Calculated properties

Task: estimate the PBE0@PBE result for a freestanding sheet of lead tetrafluoride in #139 (1 layer) (remark: doubtful: the k-points may have missed a band edge, or a crossing of bands).
Answer: ionization energy 12.80 eV

Q: What does DFT (LDA) give for Ti substituting for Mn in MnPS3 in C2/m (1 in 6)?
A: The net spin moment of the cell is 3 μB and the largest spin moment on one atom is 4.286 μB.